DFT results

According to r2SCAN, AgCaMgSr [P-1] (2/2 superlattice) has a DOS within ~0.4 eV of EF of 0.718 states/eV per atom. At the LDA level, Ge3Pt4SiTa4 [Pm] shows a DOS within ~0.4 eV of EF of 0.501 states/eV per atom. At the r2SCAN level, PtTi2 [I4/mmm] shows a DOS within ~0.4 eV of EF of 0.642 states/eV per atom. At the r²SCAN+SOC level, Mo3Si2V3 [R32] (1/1 superlattice) shows a DOS within ~0.4 eV of EF of 0.463 states/eV per atom. At the HSE06 level, PdNiIn2Bi [P3m1] shows a DOS within ~0.4 eV of EF of 0.372 states/eV per atom. At the PBEsol level, AlTa2W [P4/mmm] shows a DOS within ~0.4 eV of EF of 0.585 states/eV per atom. According to LAK, Hf2Sn [I4/mcm] has a DOS within ~0.4 eV of EF of 0.363 states/eV per atom. At the SCAN level, NiPtAl4 [Pmmn] (2 + 2 superlattice) shows a DOS within ~0.4 eV of EF of 0.395 states/eV per atom. At the r2SCAN level, 1T-NbS2 shows a DOS within ~0.4 eV of EF of 0.520 states/eV per atom. According to r2SCAN, AlB4Ti [P6/mmm] (1/1 superlattice) has a DOS within ~0.4 eV of EF of 0.229 states/eV per atom. At the r2SCAN level, Fe2NbPt [P4/mmm] shows a DOS within ~0.4 eV of EF of 0.551 states/eV per atom, a DOS spin polarization near EF of -70.12 % and a max. atomic spin moment ms of 2.091 μ_B. At the BEEF-vdW level, CInV2 [P63/mmc] shows a DOS within ~0.4 eV of EF of 0.734 states/eV per atom.